Calculated properties

Task: estimate the optB88-vdW//rev-vdW-DF2 result for the reaction SiHCl3(a) → SiCl3(a) + H(a) on RhSi(011) in the MnP structure with Si termination (axes b < a < c) (remark: not checked against measurements).
Answer: energy change of the surface reaction, each species adsorbed on its own -0.94 eV

Task: estimate the LDA result for polar orthorhombic ZrO2 (space group Pca2_1) with 6.25% of the cations replaced by Lu and 6.25% by Nb (stress-free, one quasi-random Zr28Lu2Nb2O64 cell, single domain, axis 1 the long one and 3 along the polarization as counted from fluorite) (remark: not checked against measurements).
Answer: elastic stiffness constant C44 85 GPa, elastic stiffness constant C55 91 GPa and elastic stiffness constant C66 128 GPa

Q: What does RPBE on rescaled r2SCAN geometries give for an unsupported 0.73-nm-thick nanosheet with (111) faces, made of cubic Mo (molybdenum) [#229] (8 atomic layers, with 5.8 H atoms/nm² adsorbed in an ordered layer on the top face, 300 K, current along [10-1]) (remark: not checked against measurements)?
A: The conductance per unit width in the ballistic limit is 4.85 G₀/nm, the ballistic conductance per unit cross-sectional area is 0.512 ×10¹⁵ S/m², the ballistic conductance per area normalized to the bulk value is 0.439, the conductivity relative to bulk at the same constant relaxation time is 0.127 and the ballistic conductance normalised by that of the bare film for the same transport direction is 0.680.

Q: What does ωB97X-D3(BJ) give for gaseous InMe2(iPr)⁺ (doublet, cation of: isopropyldimethylindium)?
A: The vibrational zero-point energy is 4.449 eV.

Task: estimate the HSE06 on r2SCAN+rVV10 geometries result for yttrium-doped wurtzite AlN (25% of cation sites) (stress-free, one quasi-random Al36Y12N48 cell, lowest unconstrained path found for polarization reversal in 48 formula units).
Answer: theoretical Eg (at the transition state) 3.73 eV

Q: What does HSE06 on r2SCAN+rVV10 geometries give for boron-doped Al0.75Sc0.25N, hexagonal BN-like polymorph with planarity enforced, 4.17% cation-site doping (stress-free, one quasi-random Al34Sc12B2N48 cell) (remark: not checked against measurements)?
A: The valence band edge relative to the wurtzite VBM, with levels aligned at the anions is 1.45 eV and the CBM offset from the wurtzite phase with alignment at the anions is -0.34 eV.

Q: What does r²SCAN give for a Ga atom (bonded to 4 O; 2.89 Å from the defect) at an O vacancy holding one H (charge +1; as H on metal; the missing O was bonded to 2 In, 1 Ga and 1 Zn; nearest metals In at 2.0 Å, Zn at 2.2 Å, In at 2.8 Å, Ga at 3.3 Å and Ga at 3.5 Å) in a-InGaZnO4 obtained at a quenching rate of 270 K ps⁻¹ (remark: such values missed their lab check; a learned potential made the glass; includes a lasting rearrangement of the glass)?
A: The ⁷¹Ga quadrupole coupling constant (C_Q) is 10.0 MHz and the electric field gradient asymmetry parameter is 0.64.

Q: What does ωB97M-V//r2SCAN+rVV10 give for CoCp2 adsorbed on bare AlN(10-10) (coverage 1.08 per nm², reacted: split into CoC10H8 (on Al and N) and 2 × H (on N), 3 Co-C and 2 C-H bonds opened) (remark: not checked against measurements; other products may be lower)?
A: The adsorption energy of the reacted state relative to the gas-phase molecule (negative if exothermic) is -3.53 eV.

Q: What does r2SCAN+rVV10 give for WF6 on the (101) face of low-cristobalite SiO2 bearing 4.9 single silanol groups per nm² (coverage 0.61 per nm², intact)?
A: The net charge of the adsorbed species by Bader partitioning is -0.02 e and the change in vacuum level on adsorption is -0.04 eV.

Task: estimate the r2SCAN+rVV10 with HSE06 band edges result for an interstitial H atom (H_{i}) in wurtzite cadmium sulfide (in the growth that favours it most, with chemical potentials relative to the elements of -0.71 eV for H) (remark: not checked against measurements).
Answer: energy of formation for net charge +1 with the electron chemical potential at the VBM 0.14 eV, energy of formation for net charge -1 with the electron chemical potential at the VBM 4.14 eV and formation energy (EF = Eg/2) 1.25 eV

Q: What does scalar-relativistic MP2 give for an isolated neutral As–Cs atom pair (lowest electronic state found, relative to the separate atoms) (remark: not checked against measurements)?
A: The E_int at R = 1.3 Å is 68.30 eV, the E_int at R = 1.4 Å is 46.78 eV, the E_int at R = 1.5 Å is 31.88 eV, the E_int at R = 1.6 Å is 21.60 eV, the E_int at R = 1.8 Å is 9.736 eV and the E_int at R = 2 Å is 4.280 eV.

Task: estimate the HSE06 result for an interstitial Pd atom (Pd_{i}) in 2H-molybdenum disulfide (remark: a lower state may be missing; a further charge may be stable; this method missed its lab check).
Answer: only stable charge state q 0.00 e

Task: estimate the HSE06 on r2SCAN+rVV10 geometries result for a free-standing (110) slab of tetragonal (P42/nmc) Hf0.5Zr0.5O2 with 2 cation layers (indexed on a 3.6 × 3.6 × 5.2 Å cell, Hf and Zr in alternate planes, with 2 H2O taken up on each face per 26 Å² cell) (remark: not checked against measurements; sensitive to the arrangement of H; the k-mesh can miss a band edge).
Answer: mean ionization potential (IP) of the top and bottom surfaces 6.37 eV, electron affinity χ (two-surface average) 0.75 eV and theoretical Eg (counting any surface states) 5.62 eV

Q: What does LDA give for wurtzite AlN co-doped with Zn (8.33% of cation sites) and Zr (8.33% of cation sites) (stress-free, one quasi-random Al40Zn4Zr4N48 cell, single domain) (remark: the same calculation in r2SCAN+rVV10 missed its lab check)?
A: The 33 component of the piezoelectric strain tensor d is 9.2 pm/V, the 31 component of the piezoelectric strain tensor d is -3.7 pm/V, the 15 component of the piezoelectric strain tensor d is -3.8 pm/V and the d33,f of a substrate-clamped film along the c axis is 6.27 pm/V.

Q: What does HSE06 on r2SCAN+rVV10 geometries give for an unsupported slab model of β-Ga2O3(-201) built from 2 cation layers of the C2/m crystal (indexed on a 12.2 × 3.0 × 5.8 Å cell, bare) (remark: not checked against measurements; the film left that phase as it relaxed, and what it became depends on the search)?
A: The surface excess energy per unit area relative to the parent crystal, averaged over both sides is 0.681 J m⁻², the energy relative to the bulk β (C2/m) phase is 476.7 meV per cation and the abs. face-to-face vacuum-level offset is 1.36 eV.

Task: estimate the r2SCAN-D4//ωB97X-D3(BJ) result for the gas-phase dissociative electron attachment e⁻ + Mg(NH2)(OiPr) → Mg(OiPr) + NH2⁻ (remark: not checked against measurements).
Answer: thermodynamic threshold energy at 0 K 2.75 eV

Task: estimate the HSE06 result for an O vacancy near the interface of monoclinic HfO2 with its (001) face on amorphous SiO2 (5.9 Å into the monoclinic HfO2 from interface 1, at a site bonded to 3 Hf) (remark: one site in one model; this method missed its lab check).
Answer: vertical trap level, charge -1 to -2, above the monoclinic HfO2 valence band edge 6.21 eV, E_relax after vertical transition (-1 → -2) 0.65 eV, vertical trap level, charge -2 to -1, above the monoclinic HfO2 valence band edge 4.74 eV, E_relax after vertical transition (-2 → -1) 0.82 eV and total mass-weighted displacement, -1/-2 4.5 amu^½ Å

Task: estimate the harmonic transition-state theory on r2SCAN+rVV10//rev-vdW-DF2 result for the elementary step MoO(HCl)NCl* → MoONCl* + HCl* on the Mo/N termination of β-Mo2N(001) (remark: the same calculation in rev-vdW-DF2 missed its lab check on barriers; a bond is so stretched that an adsorbate may be little more than its pieces).
Answer: log10(kf/s⁻¹) at 200 °C 8.4, log10(kf/s⁻¹) at 300 °C 9.2 and log10(kf/s⁻¹) at 400 °C 9.7

Task: estimate the r2SCAN+rVV10 result for a free-standing (110) slab of tetragonal (P42/nmc) HfO2 with 6 cation layers (indexed on a 3.6 × 3.6 × 5.2 Å cell, with 1 H2O taken up on each face per 26 Å² cell) (remark: the same calculation in HSE06 missed its lab check; it may have no barrier to the lower form; sensitive to the arrangement of H; only metastable; the k-mesh can miss a band edge).
Answer: ionisation potential from the bulk valence band maximum at the higher-vacuum-level face 7.33 eV and ionization energy from the bulk VBM at the surface with the lower vacuum level 7.30 eV

Q: What does transition-state theory on RPBE//r2SCAN+rVV10 give for the reaction SiH2Br2(g) → SiH2Br* + Br* (dissociative adsorption) at two bonded surface atoms (bare Si and bare Si) on otherwise H-covered Si(110) (1.25 nm² cell) (remark: r2SCAN+rVV10 missed its lab check on barriers)?
A: The log10 reaction rate (s⁻¹ per free site, from the gas, 1 Torr, 400 °C) is -1.7, the log10 reaction rate (s⁻¹ per free site, from the gas, 1 Torr, 600 °C) is -1.1, the log10 reaction rate (s⁻¹ per free site, from the gas, 1 Torr, 800 °C) is -0.7 and the log10 reaction rate (s⁻¹ per free site, from the gas, 1 Torr, 1000 °C) is -0.4.

Q: What does r²SCAN give for heavily indium-doped Si3Ge (P-4m2) with 4.17% silicon-site substitution (1.5×10²¹ cm⁻³) (ordered alloy, periodic array of neutral dopants, site beside 2 Si and 2 Ge, at the undoped r2SCAN lattice, site symmetry mm2, no spin-orbit coupling) (remark: the same calculation in HSE06 missed its lab check; another form is close in energy, and other methods may prefer it)?
A: The theoretical shift in band-gap energy when the undoped host is given as many holes, balanced by a uniform negative background charge is 0.032 eV, the hole effective mass from the plasma frequency (undoped host in jellium, same p) is 0.376 m0 and the unscreened plasmon energy of the undoped host at matched hole density in a homogeneous neutralizing background is 2.35 eV.

Task: estimate the PBE0-D3(BJ)//ωB97X-D3(BJ) result for dissociative electron attachment to gas-phase W(CO)5(N2) producing W(CO)4(N2)⁻ and CO (remark: not checked against measurements).
Answer: thermodynamic threshold energy at 0 K -0.11 eV

Q: What does r2SCAN+rVV10 give for the clean InP(110) surface after uptake of 5.4 Cl atoms/nm² (1.47 nm² cell) (remark: a rebuilt layer, which a real surface needn't reach; this method missed its lab check on level shifts)?
A: The vacuum level offset between the modified and unmodified surfaces (modified minus unmodified), referenced to the bulk-like region of the slab is 1.50 eV.

Q: What does DD-r2SCAN + one-dimensional multiphonon theory with HSE06 coupling give for Al on Si's site in beta-Si3N4 [P63/m] (net spin 1 μB at charge 0 and 0 μB at charge -1) (remark: from an extrapolated curve; near or past the s-wave limit, so it only shows fast capture; such values missed their lab check badly, and real capture can be far faster)?
A: The σp (direct multiphonon, 300 K, q = -1) is 1.7e-13 cm².